Computed values

crystal, system, theory, remark, result
α-cristobalite SiO2(101) with 4.9 single silanols per nm², "band of the Si-O stretch of OH bonded to Si (2 modes per cell) at the reacting site after the step O-HfCl3* + NH3 → O-HfCl2(NH2)* + HCl (earlier: HfCl4 binds at O-H and loses Cl as HCl), 1.6 nm² cell", rev-vdW-DF2, not checked against measurements; the product may have lower forms, "infrared intensity (per cell, field normal to the surface) 45 km/mol"
β-Si3N4(0001) with NH2 and NH coverages of 6.0 and 6.0 nm⁻², "band of the Mo-N stretch of N bonded to Mo and Si (mixed with the twist of NH2 bonded to two Si; Si-N stretch of N bonded to Mo and Si; one mode per cell) at the reacting site after the step N-MoF5* + N2H4 → N-MoF4(NHNH2)* + HF (earlier: MoF6 binds at N-H and loses F as HF; one surface proton had also moved), 1.5 nm² surface cell", PBEsol, "not checked against measurements; the product may have lower forms; rough, from few k-points", "infrared intensity (per cell, summed over both in-plane directions) 120 km/mol"
"silicon (001) (clean, 2x1 reconstruction)", "band of the antisymmetric Si-H stretch of SiH2 bonded to C and Ge (one mode per cell) at the reacting site after the step SiH3CH3(g) → SiH2CH3* + H* (at neighbouring atoms of two dimers in one row (bare Si and bare Ge)), 2.4 nm² surface cell", r²SCAN+rVV10, not checked against measurements; the product may have lower forms, "infrared intensity (per cell, field normal to the surface) 3.4 km/mol"
uncovered (0001) face of ruthenium, "band of the umbrella of CH3 bonded to C (2 modes per cell) at the reacting site after the step ZnEt* → Zn* + Et* (earlier: ZnEt2 dissociates at its bond to Et), 1.0 nm² surface cell", rev-vdW-DF2, not checked against measurements; the product may have lower forms, "infrared intensity (per cell, field normal to the surface) 0.6 km/mol"
uncovered (110) face of molybdenum, "band of the in-plane vibration of H bonded to three Mo (the lower in wavenumber of 2 such; one mode per cell) at the reacting site after the step SiHMe3 → SiMe3* + H*, 1.1 nm² surface cell", rev-vdW-DF2, not checked against measurements; the product may have lower forms, "infrared intensity (per cell, field normal to the surface) 0.0 km/mol"
amorphous InGaZnO4 with 6.9 OH per nm², "band of the Si-H stretch of SiH2 bonded to N and O (the higher in wavenumber of 2 such; one mode per cell) at the reacting site before the step O-H* + O-SiH2(NEt2)* → (O)2SiH2* + HNEt2 (earlier: SiH2(NEt2)2 binds at O-H and loses NEt2 as HNEt2), 1.2 nm² cell", r²SCAN+rVV10, "not checked against measurements; one small patch, and a learned potential made the glass", "infrared intensity (per cell, field normal to the surface) 0.9 km/mol"